DFT results

Within DFT-r2SCAN, Nb2Sc3C4 (space group #12) is found to have a reflectance at a wavelength of 450 nm of 37 %, a reflectance at a wavelength of 550 nm of 42 %, a reflectance at a wavelength of 633 nm of 46 % and a reflectance at a wavelength of 650 nm of 46 %.
Within DFT-r2SCAN, Al2ZnPd8 (space group #71) is found to have a reflectance at a wavelength of 450 nm of 58 %, a reflectance at a wavelength of 550 nm of 60 %, a reflectance at a wavelength of 633 nm of 60 % and a reflectance at a wavelength of 650 nm of 61 %.
Within DFT-r2SCAN, AlInCa2 (space group #123) is found to have a reflectance at a wavelength of 450 nm of 62 %, a reflectance at a wavelength of 550 nm of 52 %, a reflectance at a wavelength of 633 nm of 62 % and a reflectance at a wavelength of 650 nm of 62 %.
Within DFT-r2SCAN, ZrScN2 (space group #166) is found to have a reflectance at a wavelength of 450 nm of 11 %, a reflectance at a wavelength of 550 nm of 60 %, a reflectance at a wavelength of 633 nm of 83 % and a reflectance at a wavelength of 650 nm of 85 %.
In2MgBa2Sb4 (space group #12) was studied in r²SCAN+rVV10, where its reflectance at a wavelength of 450 nm equals 45 %, its reflectance at a wavelength of 550 nm equals 44 %, its reflectance at a wavelength of 633 nm equals 38 % and its reflectance at a wavelength of 650 nm equals 37 %.
Hf2ZnAl3 (space group R-3m) was studied in DFT-r2SCAN, where its reflectance at a wavelength of 450 nm equals 55 %, its reflectance at a wavelength of 550 nm equals 58 %, its reflectance at a wavelength of 633 nm equals 55 % and its reflectance at a wavelength of 650 nm equals 54 %.
W5Ta (space group #65) was studied in DFT-r2SCAN, where its reflectance at a wavelength of 450 nm equals 52 %, its reflectance at a wavelength of 550 nm equals 54 %, its reflectance at a wavelength of 633 nm equals 57 % and its reflectance at a wavelength of 650 nm equals 58 %.
FeSi2 (space group C2/m) was studied in DFT-r2SCAN, where its reflectance at a wavelength of 450 nm equals 48 %, its reflectance at a wavelength of 550 nm equals 48 %, its reflectance at a wavelength of 633 nm equals 47 % and its reflectance at a wavelength of 650 nm equals 47 %.
Within DFT-r2SCAN, In5Sr2Ba5 (space group #166) is found to have a reflectance at a wavelength of 450 nm of 42 %, a reflectance at a wavelength of 550 nm of 53 %, a reflectance at a wavelength of 633 nm of 58 % and a reflectance at a wavelength of 650 nm of 58 %.
C12H16AuS8 (space group #1) was studied in r²SCAN+rVV10, where its reflectance at a wavelength of 450 nm equals 16 %, its reflectance at a wavelength of 550 nm equals 15 %, its reflectance at a wavelength of 633 nm equals 13 % and its reflectance at a wavelength of 650 nm equals 12 %.
W3Ni3C (space group Fd-3m) was studied in DFT-r2SCAN, where its reflectance at a wavelength of 450 nm equals 55 %, its reflectance at a wavelength of 550 nm equals 60 %, its reflectance at a wavelength of 633 nm equals 65 % and its reflectance at a wavelength of 650 nm equals 66 %.
Within DFT-r2SCAN, HoCu2Ge2 (space group I4/mmm) is found to have a reflectance at a wavelength of 450 nm of 48 %, a reflectance at a wavelength of 550 nm of 47 %, a reflectance at a wavelength of 633 nm of 51 % and a reflectance at a wavelength of 650 nm of 53 %.
TaTi3 (space group #63) was studied in DFT-r2SCAN, where its reflectance at a wavelength of 450 nm equals 54 %, its reflectance at a wavelength of 550 nm equals 58 %, its reflectance at a wavelength of 633 nm equals 57 % and its reflectance at a wavelength of 650 nm equals 57 %.
Within DFT-r2SCAN, AgSr4 (space group #221) is found to have a reflectance at a wavelength of 450 nm of 56 %, a reflectance at a wavelength of 550 nm of 71 %, a reflectance at a wavelength of 633 nm of 71 % and a reflectance at a wavelength of 650 nm of 71 %.
Al4Cu3Ni (space group #123) was studied in DFT-r2SCAN, where its reflectance at a wavelength of 450 nm equals 67 %, its reflectance at a wavelength of 550 nm equals 69 %, its reflectance at a wavelength of 633 nm equals 67 % and its reflectance at a wavelength of 650 nm equals 67 %.
Zn2Cu4MgSc (space group #123) was studied in DFT-r2SCAN, where its reflectance at a wavelength of 450 nm equals 49 %, its reflectance at a wavelength of 550 nm equals 61 %, its reflectance at a wavelength of 633 nm equals 64 % and its reflectance at a wavelength of 650 nm equals 67 %.
Within DFT-r2SCAN, Sn4Ni2Mg (space group #166) is found to have a reflectance at a wavelength of 450 nm of 54 %, a reflectance at a wavelength of 550 nm of 59 %, a reflectance at a wavelength of 633 nm of 54 % and a reflectance at a wavelength of 650 nm of 52 %.
Within r²SCAN+rVV10, Y2N (space group #164) is found to have a reflectance at a wavelength of 450 nm of 22 %, a reflectance at a wavelength of 550 nm of 23 %, a reflectance at a wavelength of 633 nm of 32 % and a reflectance at a wavelength of 650 nm of 39 %.
Al2GaMgSr (space group #44) was studied in DFT-r2SCAN, where its reflectance at a wavelength of 450 nm equals 54 %, its reflectance at a wavelength of 550 nm equals 58 %, its reflectance at a wavelength of 633 nm equals 58 % and its reflectance at a wavelength of 650 nm equals 58 %.
GaCu5Pt2 (space group #55) was studied in DFT-r2SCAN, where its reflectance at a wavelength of 450 nm equals 57 %, its reflectance at a wavelength of 550 nm equals 61 %, its reflectance at a wavelength of 633 nm equals 67 % and its reflectance at a wavelength of 650 nm equals 68 %.
Within DFT-r2SCAN, In3Ti4Zr (space group #123) is found to have a reflectance at a wavelength of 450 nm of 50 %, a reflectance at a wavelength of 550 nm of 52 %, a reflectance at a wavelength of 633 nm of 54 % and a reflectance at a wavelength of 650 nm of 53 %.
Within DFT-r2SCAN, W3ScB4 (space group #25) is found to have a reflectance at a wavelength of 450 nm of 50 %, a reflectance at a wavelength of 550 nm of 55 %, a reflectance at a wavelength of 633 nm of 59 % and a reflectance at a wavelength of 650 nm of 58 %.
Within DFT-r2SCAN, Au5Cu6Pt (space group #71) is found to have a reflectance at a wavelength of 450 nm of 54 %, a reflectance at a wavelength of 550 nm of 63 %, a reflectance at a wavelength of 633 nm of 68 % and a reflectance at a wavelength of 650 nm of 69 %.
Within r²SCAN+rVV10, Sn2Bi2Po5 (space group P-3m1) is found to have a reflectance at a wavelength of 450 nm of 82 %, a reflectance at a wavelength of 550 nm of 81 %, a reflectance at a wavelength of 633 nm of 79 % and a reflectance at a wavelength of 650 nm of 78 %.